Within r2SCAN, the (001) facet of body-centered tetragonal gallium (slab thickness = 11.2 Å) is found to have an average nearest-neighbor distance of 2.810 Å, a geometric slab thickness excluding atomic radii of 8.607 Å and a shortest interatomic contact of 2.810 Å.
Within HSE06, CsRbScAgF6 (space group R3, rhombohedral) (remark: doubtful) is found to have a reciprocal of the direction-averaged inverse hole effective mass of 2.535 m_e.
IrNiGe2 (space group Pmc21, orthorhombic) was studied in PET-OMat-S (machine-learned potential), where its G_VRH equals 61.73 GPa, its isotropic Young's modulus in the Voigt–Reuss–Hill (VRH) scheme equals 162.8 GPa, its Poisson's ratio ν_H in the Hill approximation equals 0.319, its isotropic aggregate V_P equals 4.575 km/s, its transverse elastic wave velocity in the polycrystal equals 2.360 km/s and its Θ_D (elastic) equals 320.1 K.
A neutral Al vacancy (site 2 of 2) in Al2SnWO8 (space group Cm) (36-atom cell) was studied in PBEsol, where its maximum spin magnetic moment on a single atom equals 0.374 μ_B.
Within PBEsol, the neutral Zn(Ag) defect (site 1 of 5) in Ag12Zn3Ga (space group P4/mmm, tetragonal) (32-atom simulation cell, with respect to the elemental phases) (remark: doubtful) is found to have a formation enthalpy of 0.00 eV.
The Fe(Ru) defect in WMoRu3Co3 (space group P-6m2, hexagonal) (1 of 9 replaced) was studied in HSE06, where its DOS within ~0.4 eV of E_F equals 0.451 states/eV per atom.
The P(O) defect (site 2 of 3) in NaLi2AsO4 (space group Pmn21, orthorhombic) (1 of 16 replaced) was studied in HSE06, where its ΔE_sub equals 5.51 eV.
The (10-10) facet of HfRhGe (space group P-62m, hexagonal) (slab thickness = 22.7 Å) was studied in HSE06, where its calculated band gap equals 0.00 eV.
Within rSCAN, the neutral Al(i) defect in LaFeAl11 (space group P-1, triclinic) (26-atom simulation cell, with respect to the elemental phases) (remark: doubtful: it includes the strain energy of another functional's geometry) is found to have a formation enthalpy of 2.46 eV.
Within rev-vdW-DF2, the Cs(Ba) defect in Ba2Au4Sn3Sb (space group C222, orthorhombic) (1 of 6 replaced) is found to have a DOS within ~0.4 eV of E_F of 0.460 states/eV per atom.
Within LDA, the (100) surface of LaYBi (space group P4/nmm) (11.5 Å film) is found to have a DOS within ~0.2 eV of E_F of 1.336 states/eV per atom.
Within LDA, the (101) facet of NbRh (space group P4/mmm, tetragonal) (slab thickness = 11.4 Å) (remark: doubtful: the cells may differ in a second way, such as a distortion that only some of them made, so their differences needn't come from the stated change) is found to have a work function Φ of 4.54 eV.
The (10-10) facet of Li3LaAs2 (space group P-3m1, trigonal) (slab thickness = 7.5 Å) was studied in vdW-DF2, where its electron affinity χ equals 3.62 eV.
Ti4AuZn (space group P4/mmm) was studied in PET-OMat-S (machine-learned potential), where its lowest q = 0 optical phonon frequency ν_opt (minus sign if imaginary) equals 78.64 1/cm.
FeRuPd2Ni4B4 (space group Amm2, orthorhombic) was studied in PBEsol, where its V/N equals 9.7 Å³/atom.
Ir2Co3Rh (space group Pmm2, orthorhombic) was studied in GAM, where its DOS within ~0.4 eV of E_F equals 1.228 states/eV per atom, its spin polarization P close to the Fermi level equals -30.96 % and its maximum spin magnetic moment on a single atom equals 1.954 μ_B.
Within r2SCAN, a sheet of Ga4TeSeS2 (remark: doubtful) is found to have an ionization energy of 5.83 eV.
Within DD-r²SCANH, Si2GeO6 (space group C2, monoclinic) is found to have a calculated band gap of 9.18 eV.
Within PBEsol, the (11-20) facet of Cd4ZnSeTe4 (space group R3m, rhombohedral) (slab thickness = 8.9 Å) is found to have a γ_surf of 0.26 J/m^2.
An ultrathin sheet of SiTe (silicon monotelluride) (space group R-3m, rhombohedral) (thickness of 3 layers) was studied in rVV10 (remark: doubtful), where its work function Φ equals 4.05 eV.
Within r2SCAN, TiTaGe (space group P31m) is found to have an a of 6.865 Å and a c of 3.586 Å.
Within N12, Y2PtNiC (space group P4/mmm) is found to have a DOS within ~0.4 eV of E_F of 0.507 states/eV per atom.
The Zr(Nb) defect (site 2 of 2) in Ti3Nb2Al2C3 (space group R3m, rhombohedral) (16.7% Zr doping) was studied in r2SCAN, where its DOS within ~0.4 eV of E_F equals 0.340 states/eV per atom.
Within r²SCAN+SOC, the (100) facet of Ni6SnTe2 (space group I4mm, tetragonal) (slab thickness = 7.5 Å) is found to have a work function Φ of 4.53 eV.
Zr10AlSn5 (space group C2) (middle pair) was studied in r2SCAN, where its DOS within ~0.4 eV of E_F equals 0.567 states/eV per atom and its pair association energy (negative favors association) equals 0.034 eV.
Within vdW-DF, a sheet of W2S3Se (space group P21/m) (2 layers) is found to have a calculated direct band gap of 1.759 eV.
Within r²SCAN+rVV10, MnB2GeO6 (space group R-3, rhombohedral) is found to have a calculated largest gap near E_F of 3.108 eV and a calculated E_LUMO − E_HOMO of 3.108 eV.
K2NaAu3C6 (space group C2/m) was studied in PET-OMat-S (machine-learned potential), where its formation enthalpy equals 0.13 eV atom⁻¹.
Within r2SCAN, the Ge(Al) defect in C11b Cr2Al (space group I4/mmm, tetragonal) (1 of 9 replaced) is found to have a DOS within ~0.4 eV of E_F of 0.714 states/eV per atom.
Within r²SCAN+rVV10, the Mn(Sb) defect in chalcostibite copper antimony disulfide (space group Pnma, orthorhombic) (1 of 8 replaced) is found to have a total spin moment per cell of 4.002 μ_B and a maximum spin magnetic moment on a single atom of 4.170 μ_B.
N substituting for P (site 1 of 5) in Ga5AlP5As (space group P3m1) (1 in 15) was studied in r²SCAN+D3(BJ)-ATM, where its ΔE_sub equals 0.97 eV.
SnZnO2 (space group Pm, monoclinic) was studied in PBEsol, where its V/N equals 14.8 Å³/atom.